DFT results

With r2SCAN+rVV10, we obtain for the band of the antisymmetric deformation of CH3 bonded to C (2 modes per cell) at the reacting site after the step O-MoCl4* + BEt3 → O-MoEtCl3* + BEt2Cl (earlier: MoCl5 binds at O-H and loses Cl as HCl) on α-cristobalite SiO2(101) surface with 4.9 single silanol groups per nm² (cell area 1.6 nm²) (remark: such values missed their lab check in r2SCAN+rVV10; the product may have lower forms) a harmonic vibrational frequency of the band's lowest mode of 1462 cm^-1 and a maximum harmonic wavenumber among the band's modes of 1470 cm^-1.
With r2SCAN+rVV10, we obtain for the band of the bend of OH bonded to two Al (the highest in wavenumber of 3 such; 3 modes per cell) at the reacting site before the step O-H* + Si(nPr)Cl3 → O-Si(nPr)Cl2* + HCl on surface-hydroxylated α-Al2O3(0001) with bridge-bonded OH at an areal density of 15.3 nm⁻² (cell area 1.4 nm²) (remark: such values missed their lab check in r2SCAN+rVV10) a harmonic vibrational frequency of the band's lowest mode of 910 cm^-1, a maximum harmonic wavenumber among the band's modes of 951 cm^-1, a harmonic frequency (E ⊥ surface) of 944 cm^-1 and a ν̃_harm for in-plane polarised light of 922 cm^-1.
With r2SCAN+rVV10, we obtain for the band of the rock of CH3 bonded to C (mixed with the rock of CH3 bonded to N; rock of CH2 bonded to C and N; the highest in wavenumber of 3 such; 2 modes per cell) at the reacting site after the step Hf(NEtMe)4 → Hf(NEtMe)3* + NEtMe* on bare β-Si3N4(0001) (1.5 nm² cell) (remark: such values missed their lab check in r2SCAN+rVV10; the product may have lower forms) a harmonic vibrational frequency of the band's lowest mode of 1214 cm^-1 and a maximum harmonic wavenumber among the band's modes of 1226 cm^-1.
Calculations on the band of the rock of CH3 bonded to N (mixed with the antisymmetric N-C stretch of CH3 bonded to N; the 3rd highest in wavenumber of 3 such; 2 modes per cell) at the reacting site before the step NMe2* → MeN=CH2* + H* (earlier: NMe2 is adsorbed alone) on bare ruthenium (0001) substrate (cell area 1.0 nm²) with r2SCAN+rVV10 (remark: such values missed their lab check in r2SCAN+rVV10) yield a harmonic vibrational frequency of the band's lowest mode of 1039 cm^-1 and a maximum harmonic wavenumber among the band's modes of 1063 cm^-1.
Calculations on the band of the C-C stretch of CH bonded to two C and Co (mixed with the bend of CH bonded to two C and Co; the higher in wavenumber of 2 such; 2 modes per cell) at the reacting site after the step CoCp(CO)2 → Co(C5H5)(CO)* + CO* on bare Mo(110) (1.1 nm² cell) with r2SCAN+rVV10 (remark: such values missed their lab check in r2SCAN+rVV10; the product may have lower forms) yield a harmonic vibrational frequency of the band's lowest mode of 1358 cm^-1 and a maximum harmonic wavenumber among the band's modes of 1369 cm^-1.
With r2SCAN+rVV10, we obtain for the band of the Ge-H stretch of GeH bonded to three Ge (2 modes per cell) at the reacting site after the step B2H6(g) → BH3* + BH3(g) (at two bonded surface atoms (bare Ge and bare Ge)) on H-terminated Ge(110) (apart from the reaction site) (cell area 1.4 nm²) (remark: the product may have lower forms) a harmonic vibrational frequency of the band's lowest mode of 2045 cm^-1 and a maximum harmonic wavenumber among the band's modes of 2069 cm^-1.